When SnCd5S4Se2 (#164) is calculated with r²SCAN, the volume per atom is 21.8 Å^3/atom.